Calculated properties

According to HISS, the I4 Ra1 (100) surface (space group #2) (17.4 Å slab) has a calculated minimum direct energy gap of 2.825 eV.
At the PBEsol level, In1 Sn1 Zn1 (space group #216) shows a heat of formation of 0.05 eV atom⁻¹.
At the HSE06 level, magnesium on the zinc site in Ta1 Ti2 Zn6 (space group #191) (on 1 of 18 sublattice sites) shows a density of electronic states g(E) within roughly 0.4 eV on either side of the Fermi level of 0.451 states/eV per atom.
At the PBEsol level, the Al2 Lu1 Ni1 (001) surface (space group #63) (16.9 Å slab) shows a density of electronic states g(E) within roughly 0.2 eV on either side of the Fermi level of 0.575 states/eV per atom.
According to r2SCAN, P substituting for Sn (next to 2 Ge, 1 Si and 1 Sn) in Sn3Ge3Si2 (space group Pm) (1 in 12) has a cell parameter a of 7.249 Å, a unit-cell parameter b of 4.190 Å, a unit cell dimension c of 7.237 Å, a ⟨dNN⟩ (dopant site, 4-fold coordination) of 2.441 Å and a relative change in volume per atom of -1.720 %.
According to LDA, a neutral Sc vacancy (12-fold site) in Sc4ZrCu (space group P4/mmm) (24-atom cell, from the pure elements) (remark: doubtful: it includes the strain energy of another functional's geometry) has a formation enthalpy of 2.29 eV.
At the OFR2 level, C1 Co2 Fe1 Sc1 (space group #123) shows a density of electronic states g(E) within roughly 0.4 eV on either side of the Fermi level of 0.525 states/eV per atom, a spin polarization around the Fermi energy of -17.36 % and a maximum site-projected spin moment of 0.681 μB.
At the SCAN+rVV10 level, titanium on the yttrium site in N2 Y1 Zr1 (space group #123) (on 1 of 8 sublattice sites) shows a density of electronic states g(E) within roughly 0.4 eV on either side of the Fermi level of 0.254 states/eV per atom.